First-principles data

[r2SCAN+rVV10] CaTiO₃ (perovskite, 8 f.u. cell, 7 Sn in place of Ti), one special quasirandom structure, stress-free (remark: not checked against measurements): E_form from 0.125 perovskite-type CaTiO₃ and 0.875 perovskite-type CaSnO₃ = 20.9 meV per formula unit